With MS0, we obtain for BaAs2 (P2_1/m, #11) a formation energy from the elements of -0.88 eV atom⁻¹.
With HISS, we obtain for YAuC2 (Amm2, #38) (at the lattice parameters of YRhC2) a calculated E_g of 0.00 eV.
Calculations on Sr2Ca2I3Br5 (Cm, #8) with DFT (LDA) yield a conduction-band effective mass of 0.67 m_0.
With revTPSS, we obtain for TaPd2Pt (P4/mmm, #123) (at the lattice parameters of VPd2Pt) a calculated E_g of 0.00 eV.
With HISS, we obtain for Mn2CoGe (F-43m, #216) (-3% equibiaxial strain in (001)) a calculated E_g of 0.00 eV.
Calculations on tellurium(VI) oxide (P6_322, #182) with DFT-PBEsol yield an E − E(R-3c) of 69.50 meV/atom.
With DFT-r2SCAN, we obtain for Ca2Mg3Pd (R-3m, #166) a ħω_p (directional average) of 5.041 eV, a basal-plane Drude plasma energy ħω_p of 5.054 eV, an intraband plasma energy for polarisation parallel to the c axis of 5.015 eV, a direction-averaged resistivity scaling figure of merit (ρ_0λ) of 14.30 10⁻¹⁶ Ω m², a ρλ figure of merit for basal-plane transport of 13.93 10⁻¹⁶ Ω m² and a c-axis resistivity–mean free path product of 15.10 10⁻¹⁶ Ω m².
Calculations on NiAg2In4 (R-3m, #166) with r2SCAN+rVV10 yield an average volume per atom of 21.3 Å3/atom.
Calculations on GdCuO2 (R-3m, #166) with DFT-HSE06 (remark: doubtful: the k-points may have missed a band edge, or a crossing of bands) yield a calculated E_g of 3.91 eV.
With DFT-r2SCAN, we obtain for MgSbAs (Pna2_1, #33) an average nearest-neighbor distance around As (CN = 4) of 2.636 Å.
With DFT-HSE06, we obtain for HfCuCd (P4/nmm, #129) an average volume per atom of 18.9 Å3/atom.
Calculations on Na2SnTeO6 (R3, #146) (uniaxial strain ∥ [0001]: -2%) with DFT-PBEsol yield a calculated E_g of 2.59 eV.
With DFT-HSE06, we obtain for Al2In2PAsSb2 (Cm) (-1.5% uniaxial strain along [100], other dimensions held) a lowest Γ-point phonon frequency excluding acoustic modes (imaginary reported as negative) of 39.38 1/cm.
Calculations on MgZnSeS (Cc, #9) with GW (G0W0 from r2SCAN) yield a calculated E_g of 3.91 eV.
Calculations on ordered PbSe0.8Te0.2 (R-3m, #166) (+2% equibiaxial strain in (0001)) with GFN1-xTB (tight binding) yield a lowest Γ-point phonon frequency excluding acoustic modes (imaginary reported as negative) of -75.24 1/cm.
With r2SCAN+D3(BJ), we obtain for WV3S8 (P-6m2, #187) (at the lattice parameters of WMo3S8) (remark: without LO-TO splitting) a highest optical phonon frequency at Γ of 448 1/cm.
Calculations on CdZnGe2Bi4 (I-4) (-1.5% biaxial strain in the (001) plane) with DFT-PBEsol yield a lowest Γ-point phonon frequency excluding acoustic modes (imaginary reported as negative) of 16.62 1/cm.
Calculations on YAuAg (Cmcm) with optB88-vdW yield a formation energy from the elements of -0.69 eV atom⁻¹.
With optPBE-vdW, we obtain for KCdSbCl6 (P312) a formation energy from the elements of -1.41 eV atom⁻¹.
Calculations on L12 TiPd3 (+2% (001) biaxial strain, out-of-plane dimension fixed) with DFT-r2SCAN yield a mean nearest-neighbor separation of 2.780 Å, a min. Ti–1NN distance of 2.780 Å and a maximum first-shell bond length around titanium of 2.808 Å.
With DFT-PBEsol, we obtain for tetragonal tungstic oxide (P4/ncc, #130) (-2% equibiaxial strain in (001)) a calculated E_g of 1.25 eV. In the lab, unstrained WO3 (P21/c) shows a band gap of 2.62 eV.
With rVV10, we obtain for SNF (P-42_1c, #114) (at a pressure of 4 GPa) an average volume per atom of 12.7 Å3/atom.
With DFT-HSE06, we obtain for Ir2SnPb3 (Pn-3m, #224) a calculated E_g of 0.00 eV.
With DFT-PBEsol, we obtain for B3P2Sb (Imm2, #44) a maximum first-shell bond length around boron of 2.196 Å.
With DFT-HSE06, we obtain for Sc4InAlN6 (Amm2) an average volume per atom of 11.1 Å3/atom.
With rVV10, we obtain for HfCu3 (Pm-3m, #221) (at the lattice parameters of VCu3) (remark: without LO-TO splitting) a highest optical phonon frequency at Γ of 237 1/cm.
With rev-vdW-DF2, we obtain for FrIrF6 (R-3, #148) a density of states within about 0.2 eV of the Fermi energy of 0.950 states/eV per atom, a spin polarisation near the Fermi level of -100 % and a maximum local spin moment of 1.237 μB.
With HISS, we obtain for Ni2InAuSn2 (P-4m2, #115) (remark: without LO-TO splitting) a highest optical phonon frequency at Γ of 220 1/cm.
With DFT-PBEsol, we obtain for Ge3Se4O2 (P1, #1) (+1.2% equibiaxial strain in (010)) an average volume per atom of 22.8 Å3/atom.
Calculations on In2Ga2As3Sb (P3m1) (-0.5% biaxial strain in the (0001) plane) with rev-vdW-DF2 yield an average volume per atom of 27.6 Å3/atom.
With LAK, we obtain for Na2PbZnF6 (Fm-3m, #225) a hole eff. mass (directional harmonic avg.) of 0.855 m_0.
With MS2, we obtain for SnSi5 (I-4m2, #119) (uniaxial strain ∥ [001]: +1.5%) a calculated direct band gap of 0.812 eV.